First-principles data

According to r²SCAN, TlBiS2 (thallium bismuth sulfide) (R-3m) (under 1 GPa pressure) (remark: doubtful) has a static ε_r of 87.2. At the PBEsol level, Cs2PbCl2At2 (I4/mmm) shows a static ε_r of 11.4. At the r²SCAN level, CaZn7O8 (P3m1) (+0.75% biaxial strain in the (10-10) plane) shows a static ε_r of 9.1. According to PBEsol, NaLi2WO3F3 (R3) has a static ε_r of 8.7. According to r²SCAN, Ag2ZnSiS4 (Pc) has a static ε_r of 8.5. According to PBEsol, LiMgSb (P63mc) has a static ε_r of 18.3. According to r²SCAN, pyrochlore indium disilicate has a static ε_r of 18.2. At the PBEsol level, Zn5S4Se (Imm2) shows a static ε_r of 9.3. Measurements on unstrained ZnS (β, F-43m) find a static permittivity of 8.3. According to PBEsol, 10H-ZnS (P63mc) (-2.4% biaxial strain in the (0001) plane) has a static ε_r of 8.7. At the PBEsol level, Li2SiF6 (lithium fluorosilicate) (P-31m) (lattice parameters set to Li2TiF6 values) (remark: doubtful: two programs disagree under PBEsol) shows a static ε_r of 14.8. At the r²SCAN level, NaSr2O6I (R-3) shows a static ε_r of 12.2. At the PBEsol level, Rb2WO2F4 (C2/m) (lattice parameters set to K2WO2F4 values) shows a static ε_r of 8.7. According to r²SCAN, KHIBr (P63mc) has a static ε_r of 7.4. According to PBEsol, K3H2F (I4/mmm) has a static ε_r of 7.5. At the r2SCAN+D3(BJ)-ATM level, BNbO4 (F-43m) shows a static ε_r of 5.4. At the r²SCAN level, CdMg2S3 (Cc) shows a static ε_r of 7.0.